Simulation summary

Formula & Space group & Case & Method & ΔEf [eV] \\
\hline
monoclinic As2Ga4InP3 & Cm, no. 8 & neutral Ga vacancy (site 3 of 4), 30-atom cell, from the pure elements & PET-OMAD-S (machine-learned potential) & 3.25 \\